DFT results

ScInN₂ (space group R3̄m)
functional: revTPSS
hole mass (harmonic mean over directions): 0.404 m_e

CdHg₂In₃Sb₃S₃ (space group Cm)
functional: r2SCAN
mean distance from Cd to its 4 nearest neighbours: 2.690 Å
mean distance from Hg to its 4 nearest neighbours: 2.754 Å

CuAgSiSe₃ (space group P2₁)
functional: PBEsol
volume: 22 Å³/atom

Mg2Si (space group Fm-3m), +2% biaxial strain in the (111) plane
functional: r2SCAN
lattice constant a: 6.397 Å
density: 1.947 g/cm³
mean distance to the nearest neighbour: 2.727 Å
shortest distance from Si to its first shell of neighbours: 2.727 Å
longest distance from Si to its first shell of neighbours: 2.784 Å
strain normal to the (111) plane: -0.757 %
experiment: unstrained Mg2Si (fluorite, Fm-3m): a = 6.39 Å (X-ray powder diffraction), density 1.94 g/cm³ (293 K)

Sr₂AuCuAs₂ (space group P6̄m2)
functional: PBEsol
volume: 23 Å³/atom

YZrB₄ (space group Immm)
functional: vdW-DF-cx
remark: doubtful: it includes the strain energy of another functional's geometry
formation energy: -0.9 eV/atom

In₃AuSb₄ (space group I4̄2m)
functional: vdW-DF
density of states within about 0.2 eV of the Fermi level: 0.628 states/eV per atom

H₄SnP₂F₂ (space group C2/m), -2% (001) biaxial strain
functional: HSE06+D3(BJ)
computed band gap: 2.3 eV

MnAl₅ (space group P6̄2m), +0.5% (0001) biaxial strain
functional: r2SCAN
volume: 14 Å³/atom

Ga3AlAs2Sb2 (space group Pmm2), +0.8% biaxial strain in the (100) plane
functional: HSE06
lowest optical phonon at the zone centre (negative if imaginary): 55.60 cm⁻¹

Ba2ZnSeO6 (space group Fm-3m)
functional: r2SCAN
volume: 13 Å³/atom

Ba₂AlTaO₆ (space group Fm3̄m)
functional: r2SCAN+D3(BJ)-ATM
static dielectric constant: 23

LaScPt₂Zn (space group I4̄m2), +3% (001) biaxial strain
functional: r2SCAN
remark: without LO-TO splitting
highest zone-center phonon frequency: 244 cm-1

Cs₄TeSe (space group P4/mmm)
functional: PET-OMAD-S (machine-learned potential)
lowest optical phonon at the zone centre (negative if imaginary): 36.86 cm⁻¹

Zr2InAl (space group P4/mmm), +0.5% biaxial strain in the (100) plane
functional: HISS
computed band gap: 0.0 eV

AlB₃As₄ (space group R3m), P = 4 GPa
functional: r2SCAN
change in volume: -3.282 %